Calculations on Ti4GeSi7 (I212121) (at 600 K) with DFT (r2SCAN) yield a cubic forces at classical thermal displacements percent of harmonic of 21, a four phonon percent of heat carrying phonons scattering of 9 and a tunnelling percent of conductivity of 13. With r2SCAN + SOC, we obtain for Ag2HgSnTeS3 (Cm) (remark: The undoped crystal's own electrons and holes change the coefficient by 10 μV/K or more up to 10¹⁹ per cm³ at 300 K, up to 10²⁰ at 600 K and up to 10²⁰ at 900 K, and the second set's often at heavier doping and lower temperature too. Those values, of which some even have their sign reversed, hang on the gap, and on giving electrons and holes the same relaxation time. r2SCAN usually makes a gap too narrow. HSE06 gives these bands a gap of 0.66 eV) a undoped Seebeck coefficient (best conducting, 300 K) of -26 μV/K, a undoped Seebeck coefficient (best conducting, 600 K) of 25 μV/K, a undoped Seebeck coefficient (best conducting, 900 K) of 39 μV/K, a undoped Seebeck coefficient (second, 300 K) of -187 μV/K, a undoped Seebeck coefficient (second, 600 K) of -132 μV/K and a undoped Seebeck coefficient (second, 900 K) of -128 μV/K. Calculations on In(TeO3)F (P21/c) (at 300 K) with r2SCAN+rVV10 yield a frequency below which heat is carried (50%) of 40 cm-1 and a frequency below which heat is carried (90%) of 123 cm-1. With DFT (r2SCAN), we obtain for CaAg2F8 (I422) (remark: signs depend on the cell's orientation) a piezoelectric stress coefficient (e14) of -0.03 C/m². Calculations on TiSn(PO4)2 (P21/m) (at 600 kelvin) with DFT (r2SCAN) yield a frequency below which heat is carried (50%) of 65 cm-1 and a frequency below which heat is carried (90%) of 388 cm-1. Calculations on AgNbS3 (Cmcm) with r2SCAN + SOC (remark: The undoped crystal's own electrons and holes change the coefficient by 10 μV/K or more up to 10¹⁹ per cm³ at 300 K, up to 10²⁰ at 600 K and up to 10²⁰ at 900 K, and the second set's often at heavier doping and lower temperature too. Those values hang on the overlap, and on giving electrons and holes the same relaxation time. r2SCAN can close a real gap. HSE06 gives these bands a gap of 0.29 eV) yield a undoped carriers of each sign (300 K) of 2.8e+19 per cm³, a undoped carriers of each sign (600 K) of 5.1e+19 per cm³ and a undoped carriers of each sign (900 K) of 8.5e+19 per cm³. With DFT (r2SCAN), we obtain for Na6WP4 (P63mc) (at 300 kelvin) a cubic forces at classical thermal displacements percent of harmonic of 21, a four phonon percent of heat carrying phonons scattering of 6 and a tunnelling percent of conductivity of 11. Calculations on CaMn7O12 (Im-3) with r2SCAN+U yield a rms displacement along one axis at 0 K (Ca) of 0.053 Å, a rms displacement along one axis at 0 K (Mn) of 0.039 Å and a rms displacement along one axis at 0 K (O) of 0.057 Å.